Computed values

Task: estimate the r²SCAN+rVV10 on rescaled r²SCAN geometries result for hydrogen trapped by the tungsten vacancy in WN [Pm3̄m] (3-fold W-coordinated H, matrix N moved away from the lattice positions) (remark: not checked against measurements).
Answer: binding energy E_b between the vacancy and the H interstitial (zero-point vibrations omitted, positive if binding is favourable) 0.75 eV and E_b(H–vacancy) for interstitial H (positive = bound, incl. r²SCAN ZPE) 0.70 eV